r2SCAN+rVV10 predicts that a-Hf0.31Nb0.25W0.23Zr0.21O2.35 (remark: a learned potential made the glass; the cells have voids) has a Cahill-Pohl minimum thermal conductivity at 300 K of 0.78 W/(m K), a Cahill-Pohl minimum thermal conductivity at high temperature of 0.84 W/(m K), a longitudinal speed of sound of 4.22 km/s and a transverse speed of sound of 2.31 km/s. r2SCAN+rVV10 predicts that a-In0.7Sn0.18Zn0.12Ox (remark: a learned potential made the glass) has a density of 6.738 g/cm³, a Young's modulus of 105.152 GPa, a mean coordination of the cations of 5.525, a mean bond length of 2.130 Å and a formation energy of -1.758 eV/atom.